Calculated properties

1. monoclinic Ag2CaBr4 (C2/m): HSE06 computed energy gap 3.32 eV
2. rhombohedral Nb6Fe7 (R-3m), external pressure of 8 GPa: HSE06 net magnetic moment μ 1.23 μB per atom
3. monoclinic Sn8Ge3Pb5 (Pm): PBEsol formation enthalpy 0.15 eV per atom
4. hexagonal NdZnAl (P-62m): BEEF-vdW net magnetic moment μ 1.27 μB per atom
5. orthorhombic IrB (Cmcm): PBEsol volume 11.1 Å^3/atom
6. monoclinic ScMnCl5 (C2/c), up-up-down-down magnetic structure: HSEsol net magnetic moment μ 0.00 μB per atom
7. stannite-type Cu2ZnGeS4, uniaxial [001] strain of +1%: PBEsol strong optical absorption onset E_onset at 10 μm⁻¹ 1.448 eV, reflectivity R(λ = 589 nm) 26.86 %, refractive index at a wavelength of 589 nm 2.958, k at 589 nm 0.716, refractive index at a wavelength of 193 nm 2.397, k at 193 nm 2.002 [lab value: unstrained Cu2ZnGeS4 (phase not stated): refractive index 2.65 (at 886 nm, at photon energy 1.4 eV)]
8. orthorhombic Sr3LaRuZnO8 (Amm2), biaxially strained by +0.8% in the (100) plane: PBEsol volume 13.7 Å^3/atom
9. monoclinic C4H8CuN2O4 (P21/c), external pressure of 4 GPa: rVV10 (remark: doubtful) me* 2.68 m0
10. orthorhombic Zn2CdS3 (Cmc21): PBEsol formation enthalpy -0.76 eV per atom
11. GdPdBi (F-43m): PBEsol net magnetic moment μ 2.33 μB per atom
12. tetragonal CaCo2Pb2 (I4/mmm): PBEsol+DMFT largest long-lived d-shell local moment in the paramagnetic state 0.333 μ_B, largest instantaneous d-shell magnetic moment 1.464 μ_B, quasiparticle mass enhancement 1.575
13. monoclinic C6H2Br4 (P21/c): rVV10 me* 1.52 m0
14. Pb3HgSe2Te2 (R-3m): GFN1-xTB (tight binding) bulk elastic modulus 86 GPa
15. cubic Ti3HfO (Pm-3m): PBEsol+DMFT largest long-lived d-shell local moment in the paramagnetic state 0.149 μ_B, largest instantaneous d-shell magnetic moment 1.611 μ_B, quasiparticle mass enhancement 1.175
16. MnRhAs (P-62m), spins parallel: AM05 net magnetic moment μ 1.06 μB per atom
17. monoclinic LaGaTeSe (Pm): M06-HF computed direct gap Eg,dir 5.312 eV
18. rhombohedral Cd5Zn2S6Se (R3m), uniaxial [0001] strain of -1%: PBEsol me* 0.12 m0
19. tetragonal Zr4GaSi (I422): PET-OMAD-S (machine-learned potential) bulk elastic modulus 107 GPa
20. hR24-WB3: RPA@r²SCAN formation enthalpy -0.28 eV per atom
21. cubic PbSrBiSbO6 (F-43m): vdW-DF-cx formation enthalpy -1.63 eV per atom
22. orthorhombic CFN (Imm2): rev-vdW-DF2 (remark: doubtful) hole effective mass (harmonic mean over directions) 3.881 m0
23. tetragonal CaPb4Se5 (I4/m): PBEsol computed direct gap Eg,dir 0.963 eV
24. tetragonal Y4Ir3Au (P4/mmm), uniaxial [100] strain of +2%: r2SCAN (remark: doubtful) average DOS within approximately ±0.2 eV of the Fermi level 0.439 states/eV per atom